r²SCAN+rVV10 predicts that Ga2AlAsTe3 (space group Cm) (at 600 K) has a third-order anharmonic force in classically sampled thermal configurations as a percent of the harmonic force of 25, a percentage of the inverse lifetime of heat-carrying phonons due to four-phonon collisions of 20 and a percentage of lattice thermal conductivity from wave-like tunnelling of 2.
r²SCAN predicts that orthorhombic AgInF4 (space group Cmmm) (remark: has imaginary modes) has a static εr of 6.5.
r²SCAN gives tetragonal CaAg2O4 (space group I41/a) a static εr of 11.5.
r²SCAN gives CuAl2AsSe2 (space group I-4m2) a thermal expansion coefficient along the a axis at 300 K of 5.6 ppm/K, an axial thermal expansivity (1/b)(db/dT) at 300 K of 5.6 ppm/K and an axial thermal expansivity αc at 300 K of 10.5 ppm/K.